Computed values

compound  symmetry  theory  site magnetic moment (max.) [μ_B]  saturation magnetization [T]  energy advantage of parallel spin alignment over the best alternative arrangement [meV per magnetic atom]
Ru2BaO6  P-31m, trigonal  r2SCAN  1.39  0.00  -249